Calculations on Ge in Si(001) at −2% strain under Br at Δμ = −0.35 eV with r²SCAN yield a specific surface energy of 0.699 J m⁻², a critical Δμ for surface clearing of -1.04 eV, a phase-boundary distance of 0.67 eV and a seg. energy of -0.0285 eV.